Computed values

## ordered Sc₀.₇₅In₀.₂₅N (I4/mmm, tetragonal), P = 3 GPa
DFT (r2SCAN) results
lattice parameter a: 4.526 Å
unit-cell edge length c: 9.079 Å
D_calc: 5.460 g cm⁻³
average distance from each atom to its closest neighbor: 2.237 Å
shortest Sc nearest-neighbour distance: 2.193 Å
first-shell Sc bond distance (max.): 2.270 Å